Simulation summary

- Cu2AsCl in P-6m2: PBE+D3(BJ) mean density of states in a window of roughly ±0.4 eV centred on E_F 0.278 states/eV per atom
- ZnMn2Se4 in Fd-3m, +1.5% uniaxial deformation along [001]: DFT-PBE mean density of states in a window of roughly ±0.4 eV centred on E_F 0.518 states/eV per atom, spin polarization near E_F 29.48 %, highest spin magnetic moment among all atomic sites 3.628 μB
- Ti5Cr2N7 in C2/m, C2/m order with 38% unlike pairs: DFT-PBE mean density of states in a window of roughly ±0.4 eV centred on E_F 0.424 states/eV per atom, spin polarization near E_F -5.95 %, highest spin magnetic moment among all atomic sites 2.271 μB
- PdNiSi2 in Pmm2, -2.25% uniaxial strain along [001]: DFT-PBE mean density of states in a window of roughly ±0.4 eV centred on E_F 0.270 states/eV per atom
- HfNbW2O8 in C2/m: LDA (VWN) mean density of states in a window of roughly ±0.4 eV centred on E_F 0.535 states/eV per atom
- Ti5Ge3 in P63/mcm, (0001) plane strained biaxially by -2%: DFT (LDA) mean density of states in a window of roughly ±0.4 eV centred on E_F 0.742 states/eV per atom
- RuZrMo4N6 in P3m1: PBE+rVV10L mean density of states in a window of roughly ±0.4 eV centred on E_F 0.549 states/eV per atom
- TaNSe in P21/c, +1.6% uniaxial deformation along [010]: DFT-PBEsol mean density of states in a window of roughly ±0.4 eV centred on E_F 0.136 states/eV per atom, strain energy 2.180 meV/atom, uniaxial stress σ (positive in tension) 3.203 GPa
- TiCo6Ge3Si3 in P-6m2: DFT-PBEsol mean density of states in a window of roughly ±0.4 eV centred on E_F 0.725 states/eV per atom
- MnNiS2 in Imma: DFT (LDA) mean density of states in a window of roughly ±0.4 eV centred on E_F 0.710 states/eV per atom, spin polarization near E_F -11.27 %, highest spin magnetic moment among all atomic sites 3.040 μB, relative energy E_rel (reference: R-3m ordering) -9.181 meV/atom
- Fe3Co4Ni2Si3 in P-3m1: optB88-vdW mean density of states in a window of roughly ±0.4 eV centred on E_F 0.959 states/eV per atom, spin polarization near E_F -52.00 %, highest spin magnetic moment among all atomic sites 2.718 μB
- BaHfNi4Al6 in P6/mmm: DFT-PBE mean density of states in a window of roughly ±0.4 eV centred on E_F 0.589 states/eV per atom
- MoC in P63/mmc: DFT-r2SCAN mean density of states in a window of roughly ±0.4 eV centred on E_F 0.356 states/eV per atom
- Co3PtNi8 in C2/m: DFT-PBE mean density of states in a window of roughly ±0.4 eV centred on E_F 1.368 states/eV per atom, spin polarization near E_F -69.68 %, highest spin magnetic moment among all atomic sites 1.709 μB
- CsNaCd8Bi6 in Pmmm, (001) plane strained biaxially by +1.5%: DFT-PBEsol mean density of states in a window of roughly ±0.4 eV centred on E_F 0.294 states/eV per atom
- La3TiAl2O9 in Cmmm: DFT-r2SCAN mean density of states in a window of roughly ±0.4 eV centred on E_F 0.187 states/eV per atom, spin polarization near E_F 60.50 %, highest spin magnetic moment among all atomic sites 0.705 μB